With HISS, we obtain for a V_O–F complex near the interface of Al₂O₃ with As-terminated In₀.₅Ga₀.₅As(001) (in amorphous Al₂O₃, 1.8 Å from interface 1, where the upper (001) face of In₀.₅Ga₀.₅As, terminated by As, meets Al₂O₃) (remark: one site in one model; shallow levels aren't counted) a preferred charge state in the p-type limit (Fermi level at the In₀.₅Ga₀.₅As VBM) of 1 e and a most stable defect charge when the Fermi energy is at the bottom of the In₀.₅Ga₀.₅As conduction band of -1 e.
Calculations on P vacancy (V_P) near the heterojunction of pseudomorphic In₀.₅Ga₀.₅As with InP(001) (interface 1, 5.2 Å into InP, 4×In coordination) with TASK (remark: one site in one model; shallow levels aren't counted) yield a preferred charge state in the p-type limit (Fermi level at the In₀.₅Ga₀.₅As VBM) of 1 e and a most stable defect charge when the Fermi energy is at the bottom of the In₀.₅Ga₀.₅As conduction band of -1 e.